r²SCAN run on TiNi2Pt [P4/mmm], (212) face, no spin finished: surface energy per unit area = 2.43 J m-2
r²SCAN run on CsTi3O6 [Cm], (13-3) face finished: surface energy per unit area = 0.54 J m-2
r²SCAN run on Hf4Tl3C2 [P-6m2], (0001) face finished: surface energy per unit area = 0.70 J m-2
r2SCAN+rVV10 run on SrPmCdF7 [P-1], (10-10) surface finished: surface energy per unit area = 0.86 J m-2
r²SCAN run on Na15Mg4Al7Sn4O30 [C2], (11-1) surface finished: surface energy per unit area = 0.94 J m-2
r²SCAN run on ordered Hf0.5Ti0.5Pd3 [P6_3/mmc], (10-11) face finished: surface energy per unit area = 1.99 J m-2
r²SCAN run on CaTaAsO6 [Pna21], (210) surface finished: surface energy per unit area = 1.04 J m-2
r²SCAN run on SrCeGd11Cu3O24 [P1], (101) surface (remark: may be polar) finished: surface energy per unit area = 1.05 J m-2
r2SCAN+rVV10 run on ordered In0.5Ga0.5As [P-42c], (103) face finished: surface energy per unit area = 0.89 J m-2
r²SCAN run on Li3LaN2 [I-42d], (111) face (remark: perhaps lowered by a distortion) finished: surface energy per unit area = 0.34 J m-2
r²SCAN run on Cu3Ta4O12 [C2/m], (111) face finished: surface energy per unit area = 0.61 J m-2
r²SCAN run on r-boron nitride, (11-20) face finished: surface energy per unit area = 3.76 J m-2